DFT results

kyanite (Al2SiO5), vanadium-for-aluminum substitution, 2i position, fractional coordinates 0.45, 0.7, 0.7 by r2SCAN with HSE06 band edges => (2+/+) thermodynamic transition level above the valence band edge 1.31 eV, (2+/+) thermodynamic transition level below the conduction band edge 6.39 eV, (+/0) thermodynamic transition level above the valence band edge 2.73 eV, (+/0) thermodynamic transition level below the conduction band edge 4.97 eV, (0/−) thermodynamic transition level above the valence band edge 5.12 eV, (0/−) thermodynamic transition level below the conduction band edge 2.58 eV
diamond-cubic Ge, chromium on a lattice site by hybrid DFT (HSE06) (remark: further charges may be stable) => ZPL (e⁻ capture at q = 0) 0.50 eV, Franck–Condon relaxation energy on electron trapping by the 0 charge state 0.13 eV, average phonon energy for electron capture in charge state 0 20 meV, PL peak position for radiative electron capture by the 0 charge state 0.37 eV, FWHM at room temperature of the luminescence from electron capture by a centre of charge 0 0.20 eV
Zr2Co2Pt (P4/mbm, no. 127) by r2SCAN with spin–orbit coupling => magnetocrystalline anisotropy constant -1.01 MJ/m³, magnetocrystalline anisotropy (MCA) -0.25 meV per magnetic atom
Ag4SiO4 (P4_2/n, no. 86), arsenic-for-silicon substitution, host decomposition products as atomic reservoirs by r2SCAN with HSE06 band edges => defect formation energy with E_F halfway between the VBM and CBM 0.61 eV